Calculated properties

C3H5N5 (P21/c, #14) by r2SCAN+rVV10 -> mh* (16° from a) 5.5 mₑ, effective mass of holes at 16° to the ab-plane normal 18 mₑ, effective hole mass parallel to b 27 mₑ
Tl2CuNpCl8 (P2/m, #10) by r2SCAN+rVV10 -> effective mass of holes at 8° to the bc-plane normal 1.7 mₑ, effective mass of holes at 8° to the c-axis 5.0 mₑ, effective hole mass parallel to b 5.5 mₑ